{"formula": "hydrogen-covered 2×1 silicon (001) surface", "case": "band of the bend of GeH bonded to B, Ge and two Si (2 modes per cell) at the reacting site after the step BH3(g) + H* → BH2* + H2(g) (at a surface Ge atom next to Ge), 2.4 nm² cell", "xc": "r2SCAN+rVV10", "remark": "the product may have lower forms", "harmonic vibrational frequency of the band's lowest mode [cm⁻¹]": 522, "harmonic vibrational frequency of the band's highest mode [cm⁻¹]": 554}